Zr4C3 (C2/m) / phonons alone in r²SCAN, at 300 K / mean free path of electrons at 300 K in r2SCAN, with any correction for spin-orbit coupling 7.6 nm / phonon-limited resistivity at 300 K 30.08 μΩ cm [experiment: ZrC0.75 (alloy, Fm-3m): resistivity 130.2 μΩ cm (polycrystal, 298 K, pressed and sintered)]
Ga3AlP4 (I-42m) / a model fitted to full electron-phonon transport (PBEsol, on bands fitted to HSE06's) / best power factor with electrons, as a mean over directions, by a model fitted to full matrix elements 39 μW/(cm K²)
V6RhCu (Pm-3), (221) surface / r²SCAN / surface energy 3.1 J/m²
CaNiGa2 (Cmcm) / phonons alone in r²SCAN, at 300 K / mean free path of electrons at 300 K in r2SCAN, with any correction for spin-orbit coupling 7.6 nm / phonon-limited resistivity at 300 K in r2SCAN, with any correction for spin-orbit coupling 17.67 μΩ cm
PdGe2 (Pnnm) / r²SCAN+rVV10 / shear modulus 49 GPa / Young's modulus 129 GPa
ErZnAsO (P4/nmm) / DD-r²SCANH (remark: 4f levels left out) / calculated band gap 2.0 eV
LaIrCu (101) (Pnma) / r²SCAN / surface energy 1.1 J/m²
Mg2FeNb2O8 (C2/c) / r²SCAN+U (remark: the magnetic order is undecided) / largest atomic moment 3.43 μB / magnetisation 0.32 T / lead of parallel spins over the best other order 0.0 meV per magnetic atom
CuHg2InSe4 (I-42m) / HSE / net magnetic moment 0.0 μB per atom
Y3AlO6 (100) (Pnnm) / r²SCAN / surface energy 1.6 J/m²
marcasite-type iron diphosphide (Pnnm), temperature: 300 / r²SCAN / lattice thermal conductivity in its best direction at 300 K by the Boltzmann equation in r2SCAN 88.91 W/(m K) / mean lattice thermal conductivity with one isotope of each element at 300 K by the Boltzmann equation in r2SCAN 82.57 W/(m K) / share of the heat-carrying phonons' scattering that is by four-phonon collisions at 300 K by the Boltzmann equation in r2SCAN 6.0 % / free path beyond which half of the heat is carried at 300 K by the Boltzmann equation in r2SCAN 65.5 nm / lattice thermal conductivity along a at 300 K by the Boltzmann equation in r2SCAN 73.68 W/(m K) / lattice thermal conductivity along b at 300 K by the Boltzmann equation in r2SCAN 75.39 W/(m K)
InAsSe (Pnma), temperature: 300, mass of: Se, mass: 240.0 / Boltzmann equation in r²SCAN+rVV10, with Se's mass set to 240 / share of the lattice thermal conductivity that is tunnelling between modes at 300 K by the Boltzmann equation in r2SCAN, with one element's mass changed 1.05 % / share of the heat-carrying phonons' scattering that is by four-phonon collisions at 300 K by the Boltzmann equation in r2SCAN, with one element's mass changed 11.8 % / free path beyond which half of the heat is carried at 300 K by the Boltzmann equation in r2SCAN, with one element's mass changed 47.5 nm / lattice thermal conductivity along a at 300 K by the Boltzmann equation in r2SCAN, with one element's mass changed 3.30 W/(m K) / lattice thermal conductivity along b at 300 K by the Boltzmann equation in r2SCAN, with one element's mass changed 9.18 W/(m K) / lattice thermal conductivity along c at 300 K by the Boltzmann equation in r2SCAN, with one element's mass changed 0.93 W/(m K)
GaAlN2 (P3m1) / the Bethe-Salpeter equation for an X-ray absorption spectrum (on r²SCAN's bands) / cross-section at the first peak of the N K edge by the Bethe-Salpeter equation 2.62 Mb
lithium aluminum disulfide (LiAlS2) (Pna21) / HSE / calculated band gap 5.3 eV
Ca2ZnGe3 (40-41) (P6/mmm) / r²SCAN / surface energy 0.7 J/m²
Y3TaN4 (Cmmm) / r²SCAN / formation energy -1.7 eV per atom
Y2CoAl8 (P4/mmm) / G0W0 from r²SCAN / lifetime of electrons at 2 eV by G0W0 11.3 fs / inelastic mean free path of electrons at 2 eV by G0W0 5.7 nm / inelastic mean free path of electrons at 5 eV by G0W0 1.4 nm / lifetime of holes at 2 eV by G0W0 7.3 fs / inelastic mean free path of holes at 2 eV by G0W0 2.1 nm
CuGa3 (Immm) / r²SCAN / formation energy 0.0 eV per atom
La5In2Te2 (Cmce) / r²SCAN+rVV10, from the optical spectrum / plasma energy of the free electrons 1.37 eV
Ca2NdNbO6 (Pc), temperature: 300 / HSE / lattice thermal conductivity along c at 300 K by the Boltzmann equation in HSE06 1.61 W/(m K)
HfTa3C4 (R-3m) / r²SCAN, from the Fermi surface / mean plasma frequency 6.04 eV
Ba2Cu6P3 (P-62m) / r²SCAN+rVV10 / bulk modulus 51 GPa
ZnIn4P4S (R3m) / HSE / complexity factor of the electrons in HSE06 0.9 / electron mass in HSE06, in the lightest direction 0.12 mₑ / electron mass in HSE06, in the heaviest direction 0.12 mₑ / least vertical distance from the electrons' band to the next, near its edge, in HSE06 0.67 eV / assured complexity factor of the electrons in HSE06 0.9 / assured density-of-states mass of the electrons in HSE06 0.11 mₑ
Mg2CoNb2O8 (C2/c) / HSE / free path beyond which half of the heat is carried at 300 K by the Boltzmann equation in HSE06 24.8 nm / share of the heat-carrying phonons' scattering that is by four-phonon collisions at 300 K by the Boltzmann equation in HSE06 6.4 % / share of the lattice thermal conductivity in HSE06 at 300 K that is left in grains of 50 nm 67.4 %
NaSr3RuO6 (R-3c) / r²SCAN / density 5.20 g/cm³ / energy above competing phases -86 meV/atom / cohesive energy 5.14 eV/atom
SrCa2Ag4 (Immm) / r²SCAN / net magnetic moment 0.0 μB per atom
ZnPdF6 (R-3) / r²SCAN+rVV10 / lattice thermal conductivity along a at 300 K by the Boltzmann equation in r2SCAN 6.73 W/(m K) / lattice thermal conductivity along b at 300 K by the Boltzmann equation in r2SCAN 6.73 W/(m K) / lattice thermal conductivity along c at 300 K by the Boltzmann equation in r2SCAN 9.37 W/(m K) / free path beyond which half of the heat is carried at 300 K by the Boltzmann equation in r2SCAN 23.4 nm / mean lattice thermal conductivity with one isotope of each element at 300 K by the Boltzmann equation in r2SCAN 7.66 W/(m K) / share of the heat-carrying phonons' scattering that is by four-phonon collisions at 300 K by the Boltzmann equation in r2SCAN 9.0 %
Hf5GaSn3 (P63/mcm), gap: HSE06, wavelength: 193, period: 100, width: 30, height: 150 / Meep, on PBEsol / wire-grid extinction ratio at 193 nm 20.8 dB / wire-grid transmittance at 193 nm 34 %
TiW3 (Immm), (114) surface / r²SCAN / surface energy 3.4 J/m²
CrCoSi (Pnma) / r²SCAN / largest atomic moment 2.72 μB / magnetisation 0.00 T / lead of parallel spins over the best other order -255 meV per magnetic atom
lutetium oxybromide (LuOBr) (P4/nmm) / Boltzmann equation in r²SCAN+rVV10 / share of the lattice thermal conductivity that is tunnelling between modes in r2SCAN with dispersion forces at 300 K 2.00 % / ratio of the lattice thermal conductivity in r2SCAN with dispersion forces at 300 K in the best direction to that in the worst 10.45 / lattice thermal conductivity in r2SCAN with dispersion forces at 300 K in the worst direction 0.74 W/(m K) / mean width of the phonons, as a share of their frequency, in r2SCAN with dispersion forces at 300 K 1.87 % / mean lattice thermal conductivity in r2SCAN (with dispersion forces for layers and chains) at 300 K 5.43 W/(m K)
SrCaCd2O4 (Cmmm) / r²SCAN / calculated Kane energy of the transition across the least direct gap 0.00 eV